Simulation summary

amorphous In-Ga-Zn oxide (In:Ga:Zn = 5:1:3), O atom (bonded to 3 In and 1 Zn; to 2 In and 1 Zn without the defect; 3.92 Å from the defect) at interstitial H (charge -1; as a hydroxyl; nearest metals Zn at 2.4 Å, In at 2.6 Å, In at 2.7 Å, In at 2.7 Å and In at 2.8 Å) | LAK on r2SCAN geometries (remark: such values missed their lab check; a learned potential made the glass; it may ionize in a larger cell; metals trap two of the electrons, and in HSE06 such forms are almost never as stable as charge +1; the sign means little, as η is near 1) | oxygen-17 quadrupolar coupling C_Q 1.81 MHz
amorphous Ga-Zn mixed oxide with a molar Ga-to-Zn ratio of 1:1, O atom (bonded to 4 Zn; 3.03 Å from the defect) at interstitial H (charge -1; as H on metal; nearest metals Zn at 1.6 Å, Zn at 1.9 Å, Ga at 2.2 Å, Ga at 3.0 Å and Ga at 3.1 Å) | LAK on r2SCAN geometries (remark: such values missed their lab check; a learned potential made the glass; usually not the lowest form at this charge) | oxygen-17 quadrupolar coupling C_Q 2.04 MHz
a-InGaZnO4 obtained at a quenching rate of 3 K ps⁻¹, O atom (bonded to 2 In and 1 Zn; 3.66 Å from the defect) at an O vacancy holding one H (charge -1; as H on metal; the missing O was bonded to 2 In and 1 Zn; nearest metals In at 1.8 Å, In at 1.8 Å, Zn at 2.0 Å, Ga at 3.0 Å and Ga at 3.4 Å) | LAK on r2SCAN geometries (remark: such values missed their lab check; a learned potential made the glass; metals trap two of the electrons, and in HSE06 such forms are almost never as stable as charge +1) | oxygen-17 quadrupolar coupling C_Q 4.32 MHz
amorphous indium gallium zinc oxide with an atomic ratio of In:Ga:Zn = 1:1:4, O atom (bonded to 1 Ga and 2 Zn; 2.73 Å from the defect) at interstitial H (charge +1; as a hydroxyl; nearest metals Zn at 2.3 Å, Zn at 2.4 Å, Zn at 2.4 Å, Zn at 2.6 Å and Zn at 2.7 Å) | HSE06 on r2SCAN geometries (remark: such values missed their lab check; a learned potential made the glass; includes a lasting rearrangement of the glass) | oxygen-17 quadrupolar coupling C_Q 4.44 MHz
amorphous Ga-Zn mixed oxide with a molar Ga-to-Zn ratio of 2:1, O atom (bonded to 2 Ga and 1 Zn; 3.50 Å from the defect) at an O vacancy holding one H (charge +1; as H on metal; the missing O was bonded to 2 Ga and 1 Zn; nearest metals Ga at 1.8 Å, Zn at 2.0 Å, Ga at 2.5 Å, Zn at 3.1 Å and Ga at 3.3 Å) | LAK on r2SCAN geometries (remark: such values missed their lab check; a learned potential made the glass) | oxygen-17 quadrupolar coupling C_Q 4.31 MHz
amorphous indium gallium zinc oxide with an atomic ratio of In:Ga:Zn = 10:1:1, O atom (bonded to 3 In; 3.06 Å from the defect) at an O vacancy holding one H (charge -1; as H on metal; the missing O was bonded to 4 In; nearest metals In at 2.2 Å, In at 2.2 Å, In at 2.2 Å, In at 2.3 Å and In at 3.6 Å) | LAK on r2SCAN geometries (remark: such values missed their lab check; a learned potential made the glass; it may ionize in a larger cell; metals trap two of the electrons, and in HSE06 such forms are almost never as stable as charge +1) | oxygen-17 quadrupolar coupling C_Q 4.24 MHz
amorphous In-Ga mixed oxide with a molar In-to-Ga ratio of 2:1, O atom (bonded to 2 In and 1 Ga at 1.81 to 2.19 Å), non-defective cell, melt-quench realization 2 | LAK on r2SCAN geometries (remark: such values missed their lab check; a learned potential made the glass) | oxygen-17 quadrupolar coupling C_Q 5.82 MHz
amorphous indium gallium zinc oxide with an atomic ratio of In:Ga:Zn = 1:3:6, O atom (bonded to 1 In, 1 Ga and 2 Zn; to 1 In, 1 Ga and 1 Zn without the defect; 3.00 Å from the defect) at an O vacancy holding one H (charge -1; as H on metal; the missing O was bonded to 2 In, 1 Ga and 1 Zn; nearest metals In at 2.0 Å, Zn at 2.0 Å, Ga at 2.5 Å, In at 2.6 Å and Zn at 3.1 Å) | DFT (r2SCAN) (remark: such values missed their lab check; a learned potential made the glass; the structure isn't a minimum in HSE06; metals trap two of the electrons, and in HSE06 such forms are almost never as stable as charge +1; includes a lasting rearrangement of the glass) | oxygen-17 quadrupolar coupling C_Q 2.82 MHz | η_Q 0.58
amorphous In-Ga-Zn oxide (In:Ga:Zn = 1:3:2), O atom (bonded to 1 In, 1 Ga and 1 Zn; 2.75 Å from the defect) at interstitial H (charge -1; as a hydroxyl; nearest metals Zn at 2.2 Å, Ga at 2.5 Å, Ga at 2.7 Å, In at 2.8 Å and Ga at 3.0 Å) | HSE06 on r2SCAN geometries (remark: such values missed their lab check; a learned potential made the glass; it may ionize in a larger cell; metals trap two of the electrons, and in HSE06 such forms are almost never as stable as charge +1; includes a lasting rearrangement of the glass) | oxygen-17 quadrupolar coupling C_Q 5.20 MHz
amorphous In-Ga mixed oxide with a molar In-to-Ga ratio of 3:1, O atom (bonded to 2 In and 1 Ga; 3.68 Å from the defect) at interstitial H (charge -1; as a hydroxyl; nearest metals In at 2.6 Å, In at 2.6 Å, In at 2.6 Å, In at 2.8 Å and In at 3.1 Å) | DFT (r2SCAN) (remark: such values missed their lab check; a learned potential made the glass; it may ionize in a larger cell; metals trap two of the electrons, and in HSE06 such forms are almost never as stable as charge +1; includes a lasting rearrangement of the glass) | oxygen-17 quadrupolar coupling C_Q 4.76 MHz | η_Q 0.11
amorphous indium gallium zinc oxide with an atomic ratio of In:Ga:Zn = 1:1:2, O atom (bonded to 3 In and 1 Zn; 3.81 Å from the defect) at an O vacancy holding one H (charge +1; as H on metal; the missing O was bonded to 1 In, 1 Ga and 1 Zn; nearest metals Ga at 1.6 Å, In at 2.1 Å, Zn at 2.4 Å, Zn at 3.2 Å and Zn at 3.3 Å) | LAK on r2SCAN geometries (remark: such values missed their lab check; a learned potential made the glass) | oxygen-17 quadrupolar coupling C_Q 2.81 MHz
amorphous indium gallium zinc oxide with an atomic ratio of In:Ga:Zn = 4:2:3, O atom (bonded to 2 In, 1 Ga and 1 Zn; 3.90 Å from the defect) at an O vacancy holding one H (charge -1; as H on metal; the missing O was bonded to 2 In and 1 Ga; nearest metals In at 1.9 Å, In at 2.1 Å, Ga at 2.9 Å, In at 3.1 Å and Ga at 3.2 Å) | HSE06 on r2SCAN geometries (remark: such values missed their lab check; a learned potential made the glass; it may ionize in a larger cell; metals trap two of the electrons, and in HSE06 such forms are almost never as stable as charge +1; includes a lasting rearrangement of the glass) | oxygen-17 quadrupolar coupling C_Q 2.51 MHz
amorphous In-Ga-Zn oxide (In:Ga:Zn = 3:2:1), O atom (bonded to 3 In at 2.00 to 2.16 Å) (the lower in coupling of 2 such), defect-free, quenched sample 1 | HSE06 on r2SCAN geometries (remark: such values missed their lab check; a learned potential made the glass) | oxygen-17 quadrupolar coupling C_Q 5.50 MHz
amorphous indium gallium zinc oxide with an atomic ratio of In:Ga:Zn = 2:1:1, O atom (bonded to 3 In and 1 Zn; 2.98 Å from the defect) at interstitial H (charge -1; as H on metal; nearest metals In at 1.8 Å, Zn at 2.0 Å, In at 2.8 Å, In at 2.9 Å and Ga at 2.9 Å) | HSE06 on r2SCAN geometries (remark: such values missed their lab check; a learned potential made the glass; usually not the lowest form at this charge) | oxygen-17 quadrupolar coupling C_Q 2.73 MHz
amorphous In2O3, O atom (bonded to 4 In at 2.06 to 2.40 Å), defect-free, quenched sample 2 | r2SCAN with semicore states (remark: such values missed their lab check; a learned potential made the glass) | oxygen-17 quadrupolar coupling C_Q -2.22 MHz
amorphous indium gallium zinc oxide with an atomic ratio of In:Ga:Zn = 1:4:1, O atom (bonded to 4 Ga; 2.32 Å from the defect) at interstitial H (charge -1; as a hydroxyl; nearest metals Ga at 2.4 Å, Ga at 2.4 Å, Ga at 2.4 Å, Ga at 2.5 Å and Ga at 2.8 Å) | DFT (r2SCAN) (remark: such values missed their lab check; a learned potential made the glass; it may ionize in a larger cell; metals trap two of the electrons, and in HSE06 such forms are almost never as stable as charge +1) | oxygen-17 quadrupolar coupling C_Q 3.71 MHz | η_Q 0.40
amorphous Ga2O3 (a-Ga2O3), O atom (neighbours Ga at 1.96 Å (which has 5 O), Ga at 1.97 Å (5 O), Ga at 2.01 Å (6 O); 2.62 Å from the defect) at interstitial H (charge -1; as H on metal; nearest metals Ga at 1.5 Å, Ga at 3.0 Å, Ga at 3.1 Å, Ga at 3.1 Å and Ga at 3.2 Å) | HSE06 on r2SCAN geometries (remark: such values missed their lab check; a learned potential made the glass; usually not the lowest form at this charge) | oxygen-17 quadrupolar coupling C_Q 4.90 MHz | η_Q 0.32
amorphous In-Zn mixed oxide with a molar In-to-Zn ratio of 1:1, O atom (bonded to 3 In; 2.79 Å from the defect) at interstitial H (charge -1; as H on metal; nearest metals In at 1.8 Å, In at 2.0 Å, In at 2.9 Å, In at 2.9 Å and In at 3.0 Å) | LAK on r2SCAN geometries (remark: such values missed their lab check; a learned potential made the glass; usually not the lowest form at this charge) | oxygen-17 quadrupolar coupling C_Q 3.39 MHz
amorphous In-Ga mixed oxide with a molar In-to-Ga ratio of 1:1, O atom (bonded to 2 In and 1 Ga; 2.58 Å from the defect) at interstitial H (charge +1; as a hydroxyl; nearest metals Ga at 2.4 Å, Ga at 2.5 Å, In at 2.5 Å, In at 2.6 Å and Ga at 3.1 Å) | DFT (r2SCAN) (remark: such values missed their lab check; a learned potential made the glass) | oxygen-17 quadrupolar coupling C_Q 5.02 MHz | η_Q 0.17
amorphous indium gallium zinc oxide with an atomic ratio of In:Ga:Zn = 4:1:1, O atom (bonded to 4 In at 2.14 to 2.47 Å), non-defective cell, melt-quench realization 1 | LAK on r2SCAN geometries (remark: such values missed their lab check; a learned potential made the glass) | oxygen-17 quadrupolar coupling C_Q 2.08 MHz
amorphous In-Zn mixed oxide with a molar In-to-Zn ratio of 1:5, O atom (bonded to 4 Zn; 3.39 Å from the defect) at an O vacancy (charge 0; the missing O was bonded to 1 In and 4 Zn; nearest metals Zn at 1.7 Å, Zn at 1.7 Å, In at 2.3 Å, Zn at 2.3 Å and Zn at 2.4 Å) | DFT (r2SCAN) (remark: such values missed their lab check; a learned potential made the glass; it may ionize in a larger cell) | oxygen-17 quadrupolar coupling C_Q -2.86 MHz | η_Q 0.37
amorphous In-Ga-Zn oxide (In:Ga:Zn = 5:1:6), O atom (bonded to 2 In and 1 Zn; 3.57 Å from the defect) at an O vacancy (charge 0; the missing O was bonded to 1 In, 1 Ga and 2 Zn; nearest metals Ga at 1.7 Å, In at 1.8 Å, Zn at 1.9 Å, Zn at 2.8 Å and Zn at 2.9 Å) | HSE06 on r2SCAN geometries (remark: such values missed their lab check; a learned potential made the glass) | oxygen-17 quadrupolar coupling C_Q 5.07 MHz
amorphous In-Ga mixed oxide with a molar In-to-Ga ratio of 1:2, O atom (bonded to 3 Ga; 3.99 Å from the defect) at interstitial H (charge -1; as a hydroxyl; nearest metals Ga at 2.4 Å, In at 2.5 Å, In at 2.8 Å, Ga at 2.9 Å and Ga at 3.0 Å) | DFT (r2SCAN) (remark: such values missed their lab check; a learned potential made the glass; it may ionize in a larger cell; metals trap two of the electrons, and in HSE06 such forms are almost never as stable as charge +1) | oxygen-17 quadrupolar coupling C_Q 3.81 MHz | η_Q 0.53
amorphous indium gallium zinc oxide with an atomic ratio of In:Ga:Zn = 2:2:1, O atom (bonded to 2 In and 1 Ga; 1.82 Å from the defect) at interstitial H (charge +1; as a hydroxyl; nearest metals In at 2.4 Å, In at 2.6 Å, Ga at 2.7 Å, In at 3.1 Å and In at 3.3 Å) | DFT (r2SCAN) (remark: such values missed their lab check; a learned potential made the glass; includes a lasting rearrangement of the glass) | oxygen-17 quadrupolar coupling C_Q 4.85 MHz | η_Q 0.69
amorphous indium gallium zinc oxide with an atomic ratio of In:Ga:Zn = 2:1:2, O atom (bonded to 2 In and 2 Zn; 3.45 Å from the defect) at interstitial H (charge +1; as a hydroxyl; nearest metals In at 2.6 Å, Zn at 2.7 Å, In at 2.7 Å, In at 2.7 Å and In at 2.8 Å) | HSE06 on r2SCAN geometries (remark: such values missed their lab check; a learned potential made the glass) | oxygen-17 quadrupolar coupling C_Q -1.74 MHz
amorphous In-Zn mixed oxide with a molar In-to-Zn ratio of 1:3, O atom (neighbours Zn at 1.84 Å (which has 4 O), Zn at 1.84 Å (4 O), In at 2.11 Å (4 O); H at 2.26 Å; 2.26 Å from the defect) at an O vacancy holding one H (charge -1; as H on metal; the missing O was bonded to 1 In and 3 Zn; nearest metals In at 1.4 Å, Zn at 1.8 Å, Zn at 2.1 Å, Zn at 2.7 Å and Zn at 3.3 Å) | LAK on r2SCAN geometries (remark: such values missed their lab check; a learned potential made the glass; it may ionize in a larger cell; metals trap two of the electrons, and in HSE06 such forms are almost never as stable as charge +1) | oxygen-17 quadrupolar coupling C_Q 5.60 MHz | η_Q 0.23
amorphous indium gallium zinc oxide with an atomic ratio of In:Ga:Zn = 3:1:1, O atom (bonded to 3 In; 3.05 Å from the defect) at an O vacancy (charge +2; the missing O was bonded to 4 In; nearest metals In at 2.3 Å, In at 2.4 Å, In at 2.5 Å, In at 2.6 Å and In at 3.6 Å) | HSE06 on r2SCAN geometries (remark: such values missed their lab check; a learned potential made the glass) | oxygen-17 quadrupolar coupling C_Q 5.44 MHz